| Crystal | Symmetry | Functional | Result |
|---|---|---|---|
| cubic Mg4B6O13 | I-43m | HSE06 | calculated smallest valence-to-conduction band separation at the same k-point 6.96 eV; calculated E_gap with SO coupling 6.74 eV |
| PoS2 | C2/m | HSE06 | calculated smallest valence-to-conduction band separation at the same k-point 2.15 eV; calculated E_gap with SO coupling 1.24 eV; calculated spin-orbit-corrected direct band-gap energy 1.24 eV |
| Ba2ZnTeSe5 | Cmc21 | HSE06 | calculated smallest valence-to-conduction band separation at the same k-point 0.82 eV; calculated E_gap with SO coupling 0.68 eV; calculated spin-orbit-corrected direct band-gap energy 0.70 eV |
| trigonal Mg2K2Si2O7 | P-31m | HSE06 | calculated smallest valence-to-conduction band separation at the same k-point 7.08 eV; calculated E_gap with SO coupling 7.05 eV |
| monoclinic SnCoLa2O6 | C2/m | r2SCAN+U | calculated smallest valence-to-conduction band separation at the same k-point 3.34 eV; calculated E_gap with SO coupling 3.34 eV |
| triclinic Y2CuS2O14Te2 | P-1 | HSE06 | calculated smallest valence-to-conduction band separation at the same k-point 4.37 eV; calculated E_gap with SO coupling 4.34 eV |
| rhombohedral SnCr3Na3Se8 | R-3m | HSE06 | calculated smallest valence-to-conduction band separation at the same k-point 0.80 eV |
| tetragonal perovskite MnKF3 | I4/mcm | HSE06 | calculated smallest valence-to-conduction band separation at the same k-point 5.30 eV |